Calculated properties

Within r²SCAN+rVV10, PbGeS₂ in P2₁/m is found to have a net magnetic moment of 0.0 μB/atom.
Within r²SCAN+rVV10, Na₂LiAlP₂ in Cmce is found to have a density of 2.11 g/cm³, an energy above competing phases of -60 meV/atom and a cohesive energy of 3.24 eV/atom.
ReIrGa2 in Fm-3m was studied in DFT-r2SCAN (remark: the magnetic order is undecided), where its largest atomic moment equals 0.12 μB, its magnetisation equals 0.05 T, its size of the spin polarisation at Fermi level equals 5 % and its lead of parallel spins over the best other order equals 0.0 meV per magnetic atom.
Within DFT-r2SCAN, the (110) surface of K₂SnSe₃ in P2₁/c is found to have a surface energy of 0.2 J/m2.